Computed values

an isolated pair of neutral Re and Tl atoms, lowest electronic state found, head-on collision, by centre-of-mass energy | scalar-relativistic CCSD(T) (remark: not checked against measurements; lacks spin-orbit coupling, which matters here) | classical turning point at 10 eV 1.853 angstrom | classical turning point at 30 eV 1.594 angstrom | classical turning point at 100 eV 1.292 angstrom
rutile TiO2 in P42/mnm, Ir on Ti's site, net spin 0 μB at charge -1 and 1 μB at charge -2 | DD-r2SCAN (remark: depends on the cell's size; from an extrapolated curve; such barriers missed their lab check, and real ones can be far lower) | Eb,n (classical, CC diagram, q = -1 before capture) 0.03 eV | activation barrier for capture of an electron at charge -1, Marcus model 0.04 eV
amorphous In-Ga-Zn oxide (In:Ga:Zn = 1:1:2), In atom (bonded to 4 O; 2.62 Å from the defect) at interstitial H (charge +1; as a hydroxyl; nearest metals Ga at 2.5 Å, In at 2.6 Å, In at 2.7 Å, Ga at 2.9 Å and Zn at 3.0 Å) | LAK on r2SCAN geometries (remark: such values missed their lab check, which had only other elements; a learned potential made the glass) | ¹¹⁵In quadrupolar coupling constant C_Q -261 MHz
alpha-cristobalite SiO2 (101) surface, single silanol coverage 4.9 /nm², reaction O-Sb(OEt)2* + Te(SiMe3)2 → O-Sb(OEt)(Te(SiMe3))* + SiMe3(OEt) (ligand swap with a co-reactant; following O-H* + Sb(OEt)3 → O-Sb(OEt)2* + EtOH; the grafted Sb is bonded to one O of the surface), cell cross-section 1.63 nm² parallel to the surface | HSE06-D3(BJ)//r2SCAN+rVV10 (remark: not checked against measurements; includes a rearrangement after desorption) | overall activation energy, largest rise from any state to a later one, with desorption included 0.93 eV
Co in P63/mmc, under a constant hydrostatic pressure of 8 GPa, in tension along [0001], other stresses relaxed, stress and strain counted from the hydrostatic state | GGA-PBEsol | lowest vibrational frequency of a small supercell strained 7.5% in tension (rigid translations removed, imaginary shown as negative) 2.98 THz | lowest vibrational frequency of a small supercell strained 10% in tension (rigid translations removed, imaginary shown as negative) 1.66 THz
zinc-blende AlP in F-43m, Sn on Al's site, charge +1 | HSE06 (partly with r2SCAN force constants) + T-matrix (remark: not checked against measurements; the defect's scattering is probably a little low; a charged defect's resonance can depend on the cell's size) | lowest frequency of resonant phonon scattering, identified from phase shifts, sharp or broad 2.7 THz
(-111)-oriented monoclinic HfO2 with a bare surface, band of the Hf-Cl stretch of Cl bonded to Hf (one mode per cell) at the reacting site before the step HfCl3* → HfCl2* + Cl* (earlier: HfCl4 dissociates at its bond to Cl), cell covering 1.3 square nanometres | GGA-PBEsol (remark: such values missed their lab check in r2SCAN+rVV10) | harmonic vibrational frequency 393 cm-1
Si–O bond cleavage in Si(OSiH3)F2-OSiH3 (a cluster model of SiO2) by HF2⁻ in aqueous solution, no added explicit waters, c(etchant) = 1 mol dm⁻³, via an associative pathway | ωB97M-V/SMD//B3LYP-D4 (remark: this method missed its lab check; with so few waters the separated reactants lie too high, so the etchant seems too reactive) | reactant complex (RC) electronic energy relative to infinitely separated reactants -43.4 kJ/mol | Eel(TS1, Si-F formation) − Eel(separated reactants) -45.5 kJ/mol | electronic energy ΔE of the first intermediate (an adduct) with the separated reactants as zero -68.1 kJ/mol | electronic energy of the second transition state relative to the separated reactants, Si-F forms and H transfer 3.1 kJ/mol | electronic energy change on forming the second intermediate (an adduct) from the isolated reactants -74.0 kJ/mol | electronic energy of INT3 (adduct) relative to the separated reactants -75.2 kJ/mol